First-principles data

Within PBEsol, monoclinic Li4N4SnTi in C2/m, #12 is found to have a conduction-band effective mass of 1.15 m_0.

GaAlS2 in P-6m2 was studied in rVV10, where its conduction-band effective mass equals 0.61 m_0.

monoclinic CaLaO6TaZn in Cm, #8 was studied in PBEsol (remark: doubtful), where its conduction-band effective mass equals 1.32 m_0.

Within r2SCAN, orthorhombic AgBr3Na2 in Immm, #71 is found to have a conduction-band effective mass of 0.32 m_0.

Ga4PAsSb2 in Pmm2 was studied in rSCAN, where its conduction-band effective mass equals 0.04 m_0.

Within TASK, Cd2SnSe4 in I-42m is found to have a conduction-band effective mass of 0.28 m_0.

orthorhombic O6PbSnTi2 in Amm2, #38 was studied in mBEEF (remark: doubtful), where its conduction-band effective mass equals 1.47 m_0.

orthorhombic I4Li2Zn in Cmmm, #65 was studied in r2SCAN, where its conduction-band effective mass equals 0.45 m_0.

Within r2SCAN, tetragonal AgCuO4S in I-4, #82 is found to have a conduction-band effective mass of 0.55 m_0.

MgCdHgSe3 in Cm was studied in PBEsol+D3(BJ), where its conduction-band effective mass equals 0.06 m_0.

Within LDA, TiSn3C4 in P3m1 (remark: doubtful) is found to have a conduction-band effective mass of 0.68 m_0.

AgCuCdGeSe2S2 in C2 was studied in r2SCAN+rVV10, where its conduction-band effective mass equals 0.09 m_0.

Within rMS-RPBEl, trigonal As4Mg5Sr in P-3m1, #164 is found to have a conduction-band effective mass of 0.37 m_0.

CaCdHf2O6 in Imm2 was studied in PBEsol, where its conduction-band effective mass equals 0.45 m_0.

ZnInAlS4 in I-4 was studied in r2SCAN, where its conduction-band effective mass equals 0.26 m_0.

Within PBEsol, Cd2Zn2SSe3 in R3m is found to have a conduction-band effective mass of 0.08 m_0.